First-principles data

NH<sub>2</sub>/H-terminated Si(100)-(2×1) (one of each per dimer, all NH<sub>2</sub> on the same side of the dimer row), band of the bend of SiH bonded to three Si (4 modes per cell) at the reacting site after the step N-H* + MoO2Cl2 → N-MoO2Cl* + HCl, slab model with a cell area of 1.2 nm² by PBEsol (remark: not checked against measurements; the product may have lower forms) => infrared intensity (per cell, field normal to the surface) 1.6 km/mol
α-cristobalite SiO<sub>2</sub>(101) surface with 4.9 single silanol groups per nm², band of the O-H stretch of OH bonded to Hf and Si (one mode per cell) at the reacting site after the step O-H* + Hf(NEtMe)4 → O-Hf(NEtMe)3* + HNEtMe, slab model with a cell area of 1.6 nm² by r2SCAN+rVV10 (remark: not checked against measurements; the product may have lower forms) => infrared intensity (per cell, field normal to the surface) 8.0 km/mol